Q: What does vdW-DF2 give for NiAl3 (C2/m) (remark: doubtful: it relaxed to a cell whose proportions differ from the given one's by over 8%)?
A: The atomic volume is 14.9 Å3/atom.

Q: What does PET-OMat-S+D3(BJ) (machine-learned potential) give for Zn<sub>4</sub>SSe<sub>2</sub>Te (Amm2)?
A: The elastic Debye temperature θ<sub>D</sub> is 259.8 K.

Task: estimate the r2SCAN+rVV10 result for the calcium magnesium indium iodide CaMgIn<sub>2</sub>I<sub>6</sub> (Pm) (remark: without LO-TO splitting).
Answer: highest-frequency Γ mode without LO–TO splitting 216 1/cm

Q: What does PBEsol+DMFT give for the zirconium vanadium carbide ZrV<sub>2</sub>C<sub>2</sub> (R-3m)?
A: The maximum long-time d-shell magnetic moment in the paramagnetic phase is 0.106 μ_B, the largest instantaneous d-electron local moment is 1.752 μ_B and the quasiparticle mass enhancement is 1.188.

Q: What does HSE12+SOC give for Nb3VC2N2 (Pmm2)?
A: The theoretical E<sub>g</sub> is 0.00 eV.

Q: What does r2SCAN give for ZnY<sub>2</sub>GeN<sub>4</sub> (I-4)?
A: The directional harmonic mean hole mass ⟨1/m<sub>h</sub>*⟩⁻¹ is 2.094 mₑ.

Task: estimate the r2SCANh result for macedonite (TiPbO<sub>3</sub>) ((110) biaxial strain, ε = +3%).
Answer: theoretical minimum vertical band gap 3.854 eV

Task: estimate the AM05 result for the niobium palladium sulfide NbPdS<sub>2</sub> (R-3m).
Answer: formation energy from the elements -0.73 eV/atom

Q: What does HSE06 give for the Ag-Sn-Bi compound AgSn<sub>2</sub>Bi<sub>3</sub> (Cc)?
A: The atomic volume is 37.3 Å3/atom.

Task: estimate the HSE06 result for SiSn (P6<sub>3</sub>mc).
Answer: theoretical E<sub>g</sub> 0.94 eV

Q: What does r2SCAN give for ScSbO4 (Cmmm)?
A: The effective mass of electrons is 0.36 mₑ.

Task: estimate the LDA result for MgCaLi<sub>2</sub>Br<sub>4</sub>Cl<sub>2</sub> (P1).
Answer: formation energy from the elements -2.04 eV/atom